| compound | symmetry | case | functional | remark | work function [eV] | experiment |
|---|---|---|---|---|---|---|
| (110) half-Heusler SnAuSc surface | - | 11.5-Å-thick slab | LAK | - | 4.16 | - |
| (010) PtSeTe surface | Cm, #8 | 3.9-Å-thick slab | PBEsol | - | 4.53 | - |
| (100) InNi2Sb surface | Pmn2_1, #31 | 5.8-Å-thick slab | PBEsol | - | 4.60 | - |
| (001) epsilon-iron monosilicide surface | P2_13, #198 | 11.1-Å-thick slab | PBE | doubtful | 4.56 | - |
| ZrTiSi2 | Pmn21 | (100) surface, 7.5 Å film | PBEsol | - | 3.78 | - |
| (10-10) delta′-niobium nitride surface | - | 7.5-Å-thick slab | PBEsol | - | 4.19 | NbN (phase not stated): work function = 3.92 eV |
| (100) LiZrSiAs surface | P4/nmm, #129 | 7.3-Å-thick slab | PBE | - | 3.96 | - |
| (10-10) NbTa2N3 surface | P-62m, #189 | 4.5-Å-thick slab | PBEsol | - | 4.63 | - |
| CoMo | - | thin film exposing the (101) face, film thickness ~8 Å, {111}-oriented with respect to the parent cubic axes | PBEsol | - | 5.06 | - |
| Sb2Se2Te | - | neutral Te on the Sb site (TeSb) (next to 3 Se and 3 Te) in a sheet, simulation box of 35 atoms | PBE | doubtful | 3.91 | - |
| (001) rock-salt hafnium carbide surface | - | 4.6-Å-thick slab | PBE | doubtful | 2.93 | HfC (Fm-3m): work function = 4 eV |
| (001) β-tin silicon surface | - | 4.6-Å-thick slab | RPBE | - | 3.97 | Si (Fd-3m): work function = 4.85 eV (single crystal, (001) face, 2x1 reconstructed clean surface) |
| Pb4SnSe5 | R-3m | (11-20) surface, 6.4 Å film | PBEsol | - | 4.13 | - |
| (001) Al4Ni3 surface | C2/m, #12 | 13.5-Å-thick slab | AM05 | - | 4.15 | - |
| Bi (bismuth) | - | thin film exposing the (11-20) face, about 14 Å thick, with tin in place of the outermost bismuth | r2SCAN | - | 4.20 | - |
| Sc2BC2 | - | thin film exposing the (110) face, about 9 Å thick, with lithium in place of the outermost scandium | vdW-DF-C09 | - | 4.77 | - |
| (100) AgCa surface | Cmcm, #63 | 4.0-Å-thick slab | LDA | - | 2.44 | - |
| (100) NiTiSi2 surface | Pmn2_1, #31 | 7.6-Å-thick slab | RPBE | - | 4.17 | - |
| CaFeCoP2 | I-4m2 | (100) surface, 5.7 Å film | LDA | doubtful | 4.12 | - |
| (10-10) NiAs-type nickel(II) sulfide surface | - | 5.9-Å-thick slab | PBEsol | - | 5.40 | - |
| ZrTiTe4 | P2/m | sheet, 2 layers | LDA | - | 5.16 | - |
| (0001) C40 vanadium disilicide surface | P6_222, #180 | 10.6-Å-thick slab | PBE | - | 4.10 | VSi2 (P6222): work function = 3.2 eV (298 K) |
| (100) Al9Nb2Ti surface | C2/m, #12 | 20.4-Å-thick slab | LDA | - | 4.48 | - |
| (110) B2 FeCo surface | - | 11.9-Å-thick slab | r2SCAN | - | 4.94 | - |